scandium trialuminide (space group No. 221), L12 structure, in uniaxial strain normal to (100), lateral lattice held by r²SCAN (remark: not checked against measurements; in r2SCAN an instability sets in before the peak) => σ_ideal (uniaxial strain, first true-stress peak) 19.2 GPa, engineering tensile strain at peak stress 30 %, ratio of theoretical strength to longitudinal modulus 0.093
RuSi (space group Pm-3m), in uniaxial strain normal to (110), lateral lattice held by RPBE (remark: not checked against measurements; in r2SCAN an instability sets in before the peak) => σ_ideal (uniaxial strain, first true-stress peak) 32.5 GPa, engineering tensile strain at peak stress 21 %
niobium trialuminide (space group No. 139), D022 structure, in uniaxial strain normal to (100), lateral lattice held by GGA-PBEsol (remark: not checked against measurements; in r2SCAN an instability sets in before the peak) => σ_ideal (uniaxial strain, first true-stress peak) 29.5 GPa, engineering tensile strain at peak stress 24 %
tantalum trialuminide (space group No. 139), D022 structure, in uniaxial strain normal to (001), lateral lattice held by GGA-PBEsol (remark: not checked against measurements; in r2SCAN an instability sets in before the peak) => σ_ideal (uniaxial strain, first true-stress peak) 31.0 GPa, engineering tensile strain at peak stress 24 %
platinum dialuminide (space group No. 225), fluorite-type structure, in uniaxial strain normal to (100), lateral lattice held by RPBE (remark: not checked against measurements; in r2SCAN an instability sets in before the peak) => σ_ideal (uniaxial strain, first true-stress peak) 26.7 GPa, engineering tensile strain at peak stress 45 %